Computed values

formula, case, method, remark, result
gas-phase reaction Ir(allyl)(C2H4)2 + NH3 → Ir(NH2)(C2H4)2 + propene, -, ωB97M-V//PBE0-D3(BJ), not checked against measurements, "reaction enthalpy ΔH_r at T = 298 K 110.6 kJ mol⁻¹; ΔG (298 K, 1 bar) 97 kJ mol⁻¹; ΔG (500 K, 1 bar) 89 kJ mol⁻¹; ΔG (700 K, 1 bar) 81 kJ mol⁻¹"
gas-phase reaction Sb(OEt)3 + H2O → Sb(OH)(OEt)2 + EtOH, -, ωB97M-V//PBE0-D3(BJ), not checked against measurements, "reaction enthalpy ΔH_r at T = 298 K 2.2 kJ mol⁻¹; ΔG (298 K, 1 bar) -5 kJ mol⁻¹; ΔG (500 K, 1 bar) -12 kJ mol⁻¹; ΔG (700 K, 1 bar) -19 kJ mol⁻¹"
gas-phase reaction N(CH3)3 → N(CH3)2 + CH3, -, ωB97M(2)//PBE0-D3(BJ), -, reaction enthalpy Δ_rH at T = 298 K 334.6 kJ mol⁻¹
"WOF4 + CO → WF4 + CO2 (O transfer, gas phase)", -, PW6B95-D3(BJ)//ωB97X-D3(BJ), the same calculation in ωB97M-V missed its lab check on transition metals' reaction enthalpies, enthalpy change of the reaction at 298 K 133.0 kJ mol⁻¹
gas-phase reaction TeEt2 + H2O → TeEt(OH) + C2H6, -, ωB97M-V//PBE0-D3(BJ), not checked against measurements, "reaction enthalpy ΔH_r at T = 298 K 20.1 kJ mol⁻¹; ΔG (298 K, 1 bar) 17 kJ mol⁻¹; ΔG (500 K, 1 bar) 14 kJ mol⁻¹; ΔG (700 K, 1 bar) 12 kJ mol⁻¹"
gas-phase abstraction Ru(CH2CHCHCH2)(PhEt) + CH3 → Ru(cyclo[C(CH2CH2)CHCHCHCHCH])(CH2CHCHCH2) + CH4, PhEt: ethylbenzene, PBE0-D3(BJ)//ωB97X-D3(BJ), the same calculation in ωB97M-V missed its lab check on transition metals' reaction enthalpies, enthalpy change of the reaction at 298 K -18.3 kJ mol⁻¹
gas-phase reaction Ir(MeCp)(cod) → IrH(cod) + cyclo[C(CH2)CHCHCHCH], "cod: 1,5-cyclooctadiene", RPBE//PBE0-D3(BJ), not checked against measurements, reaction enthalpy Δ_rH at T = 298 K 263.0 kJ mol⁻¹
gas-phase reaction Ti(NMe2)4 + H2S → Ti(NMe2)3(SH) + HNMe2, -, ωB97M(2)//PBE0-D3(BJ), not checked against measurements, reaction enthalpy ΔH_r at T = 298 K -40.0 kJ mol⁻¹
gas-phase reaction N2 → 2 N, -, PBE0-D3(BJ), not checked against measurements, "reaction enthalpy Δ_rH at T = 298 K 932.6 kJ mol⁻¹; Δ_rS(298 K, 1 bar) 115 J/(mol K)"
gas-phase reaction SrCp2 + NH3 → SrCp(NH2) + CpH, -, ωB97M-V//PBE0-D3(BJ), not checked against measurements, "reaction enthalpy ΔH_r at T = 298 K 156.4 kJ mol⁻¹; ΔG (298 K, 1 bar) 147 kJ mol⁻¹; ΔG (500 K, 1 bar) 140 kJ mol⁻¹; ΔG (700 K, 1 bar) 133 kJ mol⁻¹"
the gas-phase reaction Al(iPr-amd)Cl2 → Al(iPr-amd)Cl + Cl, "iPr-amd: N,N'-diisopropylacetamidinate", RPBE//PBE0-D3(BJ), not checked against measurements, reaction enthalpy Δ_rH at T = 298 K 474.0 kJ mol⁻¹
oxidative addition Ir(CH2CHCH2)(CO)2(g) + SiH2Cl2(g) → IrH(CH2CHCH2)(SiHCl2)(CO)2(g), -, PW6B95-D3(BJ)//ωB97X-D3(BJ), the same calculation in ωB97M-V missed its lab check on transition metals' reaction enthalpies, enthalpy change of the reaction at 298 K -84.9 kJ mol⁻¹
gas-phase reaction SiI3N(C(CH3)(NCH(CH3)2))(CH(CH3)2) → SiI3NHCH(CH3)2 + CH3CH(CH3)NCCH2, -, ωB97M(2)//PBE0-D3(BJ), not checked against measurements, reaction enthalpy Δ_rH at T = 298 K 148.2 kJ mol⁻¹
the gas-phase reaction SnMe(NMe2)3 → SnHMe(NMe2)2 + MeN=CH2, -, CCSD(T)//PBE0-D3(BJ), not checked against measurements, reaction enthalpy ΔH_r at T = 298 K 99.9 kJ mol⁻¹
the gas-phase oxidative addition MoBr4 + H2 → MoH2Br4, -, r2SCAN-D4//ωB97X-D3(BJ), the same calculation in ωB97M-V missed its lab check on transition metals' reaction enthalpies, enthalpy change of the reaction at 298 K 124.4 kJ mol⁻¹
gas-phase reaction CH2CHNCH2 → CH2CNCH2 + H, -, rev-vdW-DF2//PBE0-D3(BJ), not checked against measurements, reaction enthalpy Δ_rH at T = 298 K 385.0 kJ mol⁻¹
gas-phase silylation reaction AlH(CH3)2 + SiHCl3 → AlH(SiCl3)(CH3) + CH4, -, ωB97M-V//ωB97X-D3(BJ), not checked against measurements, enthalpy change of the reaction at 298 K -5.3 kJ mol⁻¹; reaction free energy ΔG at 100 °C and 1 bar 1.3 kJ mol⁻¹; reaction free energy ΔG at 200 °C and 1 bar 3.8 kJ mol⁻¹; reaction free energy ΔG at 300 °C and 1 bar 6.4 kJ mol⁻¹; reaction free energy ΔG at 400 °C and 1 bar 9.2 kJ mol⁻¹
gas-phase reaction SiH3N(C(CH3)(NCH3))(CH3) → SiH3NC(CH3)(NCH3) + CH3, -, r2SCAN-D4//PBE0-D3(BJ), "not checked against measurements; a species has a lower, rearranged form", reaction enthalpy Δ_rH at T = 298 K 307.8 kJ mol⁻¹
gas-phase reaction Hf(CH3)2Cp2 + SiF(OSiH3)3 → Hf(CH3)Cp2F + Si(CH3)(OSiH3)3, second reactant: a molecular model of a fluoride; surface modeled: silica, PW6B95-D3(BJ)//ωB97X-D3(BJ), not checked against measurements, enthalpy change of the reaction at 298 K -73.4 kJ mol⁻¹
gas-phase reaction Ag(Me-amd) + H2O → Ag(OH) + HMe-amd, "Me-amd: N,N'-dimethylacetamidinato", PBE0-D3(BJ), not checked against measurements, reaction enthalpy ΔH_r at T = 298 K 49.1 kJ mol⁻¹; entropy change of the reaction at 298 K and 1 bar 16 J/(mol K)
the gas-phase reaction Al(CH3CH(CH2)CH3)2(iPr-amd) → Al(CH3CH(CH2)CH3)2 + iPr-amd, "iPr-amd: N,N'-diisopropylacetamidinate", optB88-vdW//PBE0-D3(BJ), not checked against measurements, reaction enthalpy Δ_rH at T = 298 K 488.5 kJ mol⁻¹
the gas-phase reaction CoCp(C2H4)2 + NH3 → Co(NH2)(C2H4)2 + CpH, -, r2SCAN-D4//PBE0-D3(BJ), not checked against measurements, reaction enthalpy ΔH_r at T = 298 K 148.6 kJ mol⁻¹
gas-phase reaction SiH2(NEt2)2 + NH3 → SiH2(NH2)(NEt2) + HNEt2, -, r2SCAN-D4//PBE0-D3(BJ), not checked against measurements, reaction enthalpy ΔH_r at T = 298 K -0.8 kJ mol⁻¹
gas-phase silylation reaction GeCl4 + SiHCl3 → GeCl3SiCl3 + HCl, -, ωB97M-V//ωB97X-D3(BJ), not checked against measurements, enthalpy change of the reaction at 298 K 48.4 kJ mol⁻¹; reaction free energy ΔG at 100 °C and 1 bar 52.6 kJ mol⁻¹; reaction free energy ΔG at 200 °C and 1 bar 54.9 kJ mol⁻¹; reaction free energy ΔG at 300 °C and 1 bar 57.2 kJ mol⁻¹; reaction free energy ΔG at 400 °C and 1 bar 59.6 kJ mol⁻¹
gas-phase reaction MoO2F2 + H2 → MoO2HF + HF, -, CCSD(T)//PBE0-D3(BJ), not checked against measurements, reaction enthalpy ΔH_r at T = 298 K 105.7 kJ mol⁻¹
gas-phase reaction CH3N(CH3)CH2CH2NCH2 → CH3N(CH3)CHCH2 + CH2NH, -, rev-vdW-DF2//PBE0-D3(BJ), not checked against measurements, reaction enthalpy Δ_rH at T = 298 K 50.8 kJ mol⁻¹
gas-phase reaction CH2CCHC(CH2)OH → CH2CCCCH2 + H2O, -, rev-vdW-DF2//PBE0-D3(BJ), not checked against measurements, reaction enthalpy Δ_rH at T = 298 K 120.3 kJ mol⁻¹
the gas-phase reaction SiH3OCH(CH2N(CH3)2)(CH3) → SiH3OC(CH2)(CH3) + HN(CH3)2, -, optB88-vdW//PBE0-D3(BJ), not checked against measurements, reaction enthalpy Δ_rH at T = 298 K 63.5 kJ mol⁻¹
the gas-phase reaction SiMe3(O2CH) → SiHMe3 + CO2, -, ωB97M-V//PBE0-D3(BJ), not checked against measurements, "reaction enthalpy ΔH_r at T = 298 K 87.9 kJ mol⁻¹; ΔG (298 K, 1 bar) 47 kJ mol⁻¹; ΔG (500 K, 1 bar) 19 kJ mol⁻¹; ΔG (700 K, 1 bar) -9 kJ mol⁻¹"
the gas-phase reaction Ti(vinyl)(NMe2)3 → TiH(NMe2)3 + C2H2, -, ωB97M(2)//PBE0-D3(BJ), not checked against measurements, reaction enthalpy ΔH_r at T = 298 K 176.9 kJ mol⁻¹
the gas-phase reaction MoO2Br2 + Si(OH)(NH2)3 → MoO2(OSi(NH2)3)Br + HBr, second reactant: a molecular model of a silanol on nitride; surface modeled: silicon nitride, ωB97M-V//ωB97X-D3(BJ), "not checked against measurements; the new group bends back onto the metal, which a surface may not allow", enthalpy change of the reaction at 298 K -12.7 kJ mol⁻¹; reaction free energy ΔG at 100 °C and 1 bar 3.3 kJ mol⁻¹; reaction free energy ΔG at 200 °C and 1 bar 8.1 kJ mol⁻¹; reaction free energy ΔG at 300 °C and 1 bar 13.0 kJ mol⁻¹; reaction free energy ΔG at 400 °C and 1 bar 18.0 kJ mol⁻¹
the gas-phase reaction Al(EtCp) → Al + EtCp, -, r2SCAN-D4//PBE0-D3(BJ), not checked against measurements, reaction enthalpy Δ_rH at T = 298 K 372.7 kJ mol⁻¹